When adsorption of AlCl3 on fluorinated wurtzite ZnO(0001) carrying 5.6 bridging F per square nanometre (molecularly adsorbed at 0.92 per nm²) is calculated with r2SCAN+rVV10 (remark: partly dissociated, with a bond stretched by over 18%; the slab has an unscreened polarization field; at best metastable, as a reacted form is lower in r2SCAN+rVV10; a bond of the surface opens), the shortest bond from adsorbate Cl to surface Zn is 2.26 Å, the shortest bond from adsorbate Al to surface F is 1.73 Å and the largest change in Al-Cl bond length on adsorption is 0.506 Å.